Relaxed structures from a DFT study of the aqueous oxidation of the Ge-H bond of Ge(GeH3)3-H (a cluster model of germanium) by H2O2 with NH3; 3 further explicit waters, its parts already together, one-step oxidation

They can include metastable forms and fragments. Learned potentials proposed many of the starting structures.

The reactants' complex (4 Ge, 21 H, 1 N and 5 O atoms, singlet), relaxed in B3LYP-D4 in a continuum of water:
31
pbc="F F F"
Ge -1.378 -0.164 -2.349
Ge -0.462 -1.336 -0.42
Ge -2.243 -2.562 0.707
Ge 1.308 -2.867 -1.096
H 0.123 -0.303 0.564
O 0.62 3.024 2.027
O -0.022 2.938 0.738
N -2.226 1.565 1.245
O 3.368 0.482 -0.125
O 1.623 2.19 -1.316
O 2.093 0.778 2.269
H -2.491 0.819 -1.927
H -1.981 -1.172 -3.35
H -0.291 0.642 -3.096
H -1.727 -3.231 2
H -2.795 -3.671 -0.215
H -3.413 -1.629 1.085
H 1.854 -3.652 0.116
H 0.777 -3.884 -2.129
H 2.489 -2.107 -1.742
H 1.16 2.185 2.077
H -0.885 2.399 0.935
H -2.947 2.109 1.723
H -2.036 0.744 1.824
H -2.638 1.22 0.374
H 2.75 1.069 -0.633
H 3.247 -0.4 -0.509
H 1.012 2.429 -0.575
H 1.063 1.736 -1.965
H 1.47 0.038 2.343
H 2.578 0.61 1.42

The products' complex (4 Ge, 21 H, 1 N and 5 O atoms, singlet), relaxed in B3LYP-D4 in a continuum of water:
31
pbc="F F F"
Ge -0.438 -2.008 -2.413
Ge 0.652 -0.193 -1.19
Ge -0.271 2.009 -1.696
Ge 3.092 -0.272 -1.327
H 0.731 -1.272 0.953
O 0.231 -0.46 0.595
O -2.422 -0.895 0.77
N 1.598 -2.61 1.484
O -3.521 1.57 1.179
O 0.878 1.697 2.076
O -1.44 3.276 1.981
H -1.969 -1.948 -2.222
H -0.127 -1.911 -3.921
H 0.063 -3.373 -1.894
H -0.134 2.273 -3.209
H 0.489 3.111 -0.933
H -1.762 2.071 -1.315
H 3.562 0.116 -2.744
H 3.707 0.717 -0.315
H 3.615 -1.688 -1.007
H 0.66 0.89 1.536
H -2.647 -1.241 -0.108
H 1.162 -3.1 2.268
H 2.542 -2.355 1.783
H 1.704 -3.293 0.73
H -3.149 0.663 1.028
H -4.171 1.458 1.889
H -1.437 -0.751 0.732
H 1.588 2.135 1.583
H -0.629 2.72 2.003
H -2.159 2.665 1.704
